First-principles data

magnesium tin nitride Mg$_{4}$SnN$_{4}$ (space group No. 215) by revPBE -> CBM effective mass 0.13 m0
zirconium telluride ZrTe$_{2}$, two-dimensional (2D) nanosheet, biaxial in-plane strain ε = +1.5% by revPBE (remark: doubtful) -> E$_{vac}$ − E$_{F}$ 4.8 eV
Ga3B2NP4 (space group R3m), +2.25% shear strain between [0001] and [11-20] by r2SCAN meta-GGA -> ⟨d$_{NN}$⟩ 1.999 angstrom, min. Ga–1NN distance 2.085 angstrom, largest Ga–ligand distance in the first coordination shell 2.326 angstrom
Bi$_{2}$InSbTe$_{6}$, two-dimensional (2D) nanosheet, biaxial in-plane strain ε = +1.5% by r2SCAN meta-GGA (remark: doubtful) -> ionisation energy 5.5 eV
La2ScTa (space group Pmm2) by MACE-MPA-0 (machine-learned potential) -> incompressibility 43 GPa
silver selenide Ag$_{2}$Se (space group No. 224), at a pressure of 0.5 GPa by DFT-LDA -> calculated E$_{g}$ (direct) 1.512 eV; vs measured: Ag2Se (P212121) at ambient pressure: band gap = 0.07 eV (approximate)
SrPbPI, two-dimensional (2D) nanosheet by PBE0@PBE (remark: doubtful) -> electron affinity (EA) 4.4 eV
MoS2, sheet by DFT-LDA -> ionisation energy 6.1 eV
Y$_{2}$GeSiO$_{7}$ (space group No. 8) by GGA-PBE -> hole effective mass (harmonic mean over directions) 3.116 m0
Ru-Ir-Ni compound Ru$_{2}$IrNi (space group No. 187) by GGA-PBEsol -> mean atomic volume 13 Å3/atom
hafnium zirconium niobium oxide HfZrNb$_{2}$O$_{8}$ (space group No. 25), at a pressure of 7.5 GPa by PET-MAD-S 1.6 (machine-learned potential) -> mean atomic volume 10 Å3/atom
ScB$_{2}$N$_{3}$ (space group No. 155) by r2SCAN meta-GGA -> calculated bandgap 0.0 eV